Computed values

Task: estimate the r²SCAN result for the (131) facet of Ni5Pd (Cmmm).
Answer: surface energy σ 1.88 J/m²

Task: estimate the band alignment (HSE06, as a correction to r2SCAN+rVV10) result for the (10-14) facet of rhombohedral C60 polymer (carbon).
Answer: HSE06 driving force for photocatalytic H₂ evolution at pH 7 -0.12 eV, OER driving force of photogenerated holes at pH 7 from HSE06 0.27 eV and lower of the HER and OER driving forces at pH 7 for the most stable facet (HSE06) -0.12 eV

Q: What does r²SCAN give for Mg4In34CrSnN40 (Pm)?
A: The magnetic moment per atom is 0.00 μ_B/atom.

Task: estimate the r²SCAN result for TaMo3PdHg (P2/m).
Answer: calculated band gap 0.00 eV

Q: What does r²SCAN give for HfZr2Sn2N2 (R-3m)?
A: The magnetic moment per atom is 0.00 μ_B/atom.

Task: estimate the r²SCAN result for the (20-21) facet of ScWCN (P63mc).
Answer: surface energy σ 2.78 J/m²

Q: What does r²SCAN give for TiSn3F12 (P-1)?
A: The magnetic moment per atom is 0.00 μ_B/atom.

Q: What does r²SCAN give for a H interstitial (H(i)) in Ca2Sm3Pt3 (P63/mcm) (remark: 4f moments left out)?
A: The binding energy for single-H insertion is 0.86 eV, the volume change on inserting one H atom is -2.0 Å³ and the difference in total cell magnetic moment (with minus without one interstitial H atom) is 0.00 μ_B.

Task: estimate the HSE06 result for AcP (actinium phosphide) (P63/mmc).
Answer: magnetic moment per atom 0.00 μ_B/atom

Task: estimate the HSE06 result for Ca3PbS4 (I4132).
Answer: calculated band gap 3.35 eV

Q: What does r²SCAN give for W4Si11N20 (P-3m1)?
A: The D_calc is 6.10 g cm⁻³, the energy relative to competing phases is 28 meV per atom and the energy of cohesion is 6.22 eV/atom.

Q: What does r²SCAN give for the (110) facet of Ni4Al3Ge (Im-3m) (non-spin-polarized)?
A: The surface energy σ is 1.40 J/m².